With DFT-r2SCAN, we obtain for neutral v$_{\mathrm{Ir}}$ (12-fold site) in Ir$_{6}$YGe$_{3}$Si (space group P$\bar{6}$m2) (cell size N$_{atoms}$ = 33) a mean outward shift of the defect site's first shell of neighbours of -0.026 Å and a largest shift of a host atom of 0.085 Å.
With r2SCAN+rVV10, we obtain for Co$_{\mathrm{Sn}}$ in cubic SnBaO$_{3}$ (1-in-8 replacement) a net spin moment of the cell of 5 μB and a largest spin moment on one atom of 3.240 μB.
Calculations on Hf$_{\mathrm{Bi}}$ (site 2 of 2) in BiY$_{3}$O$_{7}$ (space group P$\bar{1}$) (1-in-4 replacement) with mTASK yield a net spin moment of the cell of 1 μB and a largest spin moment on one atom of 0.439 μB.
With DFT-PBEsol, we obtain for Ge substituting for Fe in Co2FeAl (space group Fm-3m) (1 in 8) a density of states within about 0.4 eV of the Fermi level of 0.460 states/eV per atom, a spin polarisation near the Fermi level of -0.37 %, a net spin moment of the cell of 35.81 μB and a largest spin moment on one atom of 2.763 μB.
Calculations on the (110) face of elpasolite CrNaK$_{2}$F$_{6}$ (film 8.8 angstroms in thickness) with DFT (LDA) yield a largest spin moment on one atom of 2.688 μB.
With DFT (LDA), we obtain for W$_{2}$InScO$_{8}$ (space group P$\bar{3}$m1) a shear modulus (Hill average) of 17.17 GPa, a Young's modulus (Hill average) of 45.96 GPa, an elastic constant C11 of 98.48 GPa and an elastic constant C12 of 53.09 GPa.
With DFT-PBEsol, we obtain for neutral v$_{\mathrm{Sn}}$ in SnAl$_{3}$Ga$_{2}$Ba$_{5}$ (space group P$\bar{6}$m2) (cell size N$_{atoms}$ = 44) (remark: doubtful) a density of states within about 0.4 eV of the Fermi level of 0.449 states/eV per atom.
With DFT-PBEsol, we obtain for neutral v$_{\mathrm{Si}}$ (8-fold site) in C49-TiSi$_{2}$ (titanium-rich, 30 atoms/cell) a defect formation energy of 0.55 eV.
Calculations on Ge$_{\mathrm{O}}$ in ilmenite-type TiZnO$_{3}$ (1-in-24 replacement) with LAK (remark: doubtful: the cells may differ in a second way, such as a distortion that only some of them made, so their differences needn't come from the stated change) yield a calculated widest gap near the Fermi level of 1.947 eV and a calculated gap between filled and empty levels of 1.022 eV. When undoped TiZnO3 (R-3) is measured, the band gap is 3.06 eV.
Calculations on La$_{8}$SiBi$_{5}$ (space group I$\bar{4}$) with DFT-r2SCAN yield a density of states within about 0.4 eV of the Fermi level of 0.896 states/eV per atom.
With BEEF-vdW, we obtain for the (11$\bar{2}$0) face of CuAcTeO$_{6}$ (space group P312) (film 10.4 angstroms in thickness) (remark: doubtful: it includes the strain energy of another functional's geometry) a surface energy of 1.04 J/m2.
With PET-OMat-S (machine-learned potential), we obtain for Pd4Cu3Ga2 (space group P-3m1) an energy of formation of -0.41 eV/atom.
With DFT-r2SCAN, we obtain for the (001) face of In$_{2}$Mg (space group C2/c) (film 6.9 angstroms in thickness) a surface energy of 0.65 J/m2.
Calculations on neutral v$_{\mathrm{As}}$ in Sc$_{8}$SiAs$_{3}$Te$_{4}$ (space group R$\bar{3}$m) (vs. pure elements, 32 atoms/cell) with r2SCAN+SOC (remark: doubtful: it includes the strain energy of another functional's geometry) yield a defect formation energy of 4.34 eV.
With SCAN+rVV10, we obtain for the (11$\bar{2}$0) face of GaLa$_{2}$Te (space group R$\bar{3}$m) (film 10.8 angstroms in thickness) (remark: doubtful: it includes the strain energy of another functional's geometry) a surface energy of 1.00 J/m2.
With r2SCAN+SOC, we obtain for the (0001) surface of Pt2Au (space group P-3m1) (20.9 Å film) a work function of 5.84 eV.
Calculations on the (100) face of TiZnBaSe$_{4}$ (space group P4/nbm) (film 12.2 angstroms in thickness) with HSEsol+SOC yield a calculated smallest direct gap of 2.742 eV.
Calculations on neutral Ga$_{\mathrm{Al}}$ (site 3 of 3) in Al$_{3}$GaN$_{4}$ (space group Cc) (vs. pure elements, 32 atoms/cell) with DFT (LDA) (remark: doubtful: it includes the strain energy of another functional's geometry) yield a defect formation energy of 1.81 eV.
With DFT-r2SCAN, we obtain for the (110) surface of NaCdAs (space group F-43m) (9.2 Å film) an electron affinity of 3.13 eV.
With optB88-vdW, we obtain for Ni$_{5}$Co (space group Cmmm) a calculated band gap of 0.00 eV.
Calculations on neutral Cr$_{\mathrm{Ti}}$ in CrTi$_{3}$Te$_{8}$ (space group R$\bar{3}$m) (cell size N$_{atoms}$ = 24) with PBEsol+DMFT yield a largest lasting moment of a d shell in the paramagnet of 3.371 μB and a largest instantaneous moment of a d shell of 3.597 μB.
Calculations on the (100) face of Ga$_{2}$Pd$_{7}$Sc (space group I4/mmm) (film 6.0 angstroms in thickness) with vdW-DF (remark: doubtful: it includes the strain energy of another functional's geometry) yield a surface energy of 1.30 J/m2.
With HSE06+D3(BJ), we obtain for neutral v$_{\mathrm{P}}$ (next to 3 Al and 1 Ga) in Al$_{2}$GaP$_{3}$ (space group P3m1) (cell size N$_{atoms}$ = 24) a calculated gap between filled and empty levels of 0.000 eV.
With DFT-r2SCAN, we obtain for AlPd$_{8}$Fe$_{2}$ (space group C2/m) a volume of 14.4 Å³/atom.
Calculations on a freestanding sheet of Mo$_{2}$NbSe$_{6}$ (space group Cm) (2-layer-thick film) with HSE06+D3(BJ) yield a work function of 5.67 eV.
With r2SCAN+D3(BJ)-ATM, we obtain for the (11$\bar{2}$0) face of Cd$_{3}$MgS$_{2}$Se$_{2}$ (space group R3m) (film 10.5 angstroms in thickness) an ionization energy of 6.05 eV.
With DFT-PBEsol, we obtain for the (10-10) surface of Ge2Si (space group P-3m1) (6.8 Å film, hydrogen-capped) an electron affinity of 3.35 eV.
Calculations on the (0001) face of Pt$_{3}$V (space group P6$_{3}$/mmc) (film 6.7 angstroms in thickness) with AM05 (remark: doubtful) yield a work function of 5.34 eV.
Calculations on SnAu$_{2}$SbBi$_{2}$ (space group Cm) with DFT-PBEsol yield a volume of 26.8 Å³/atom.
Calculations on the (010) face of FeRuLa$_{2}$Si$_{4}$ (space group Amm2) (film 4.2 angstroms in thickness) with DFT-PBEsol yield a mean distance to the nearest neighbour of 2.399 Å, a distance between the film's outermost nuclei of 3.459 Å and a shortest distance between two atoms of 2.349 Å.
Calculations on CrMoW$_{2}$C$_{4}$ (space group P$\bar{6}$2m) with DFT-r2SCAN yield an energy of formation of 0.01 eV/atom.
Calculations on Zn$_{3}$PtCa$_{3}$ (space group P$\bar{1}$) with rev-vdW-DF2 yield a density of states within about 0.4 eV of the Fermi level of 0.601 states/eV per atom.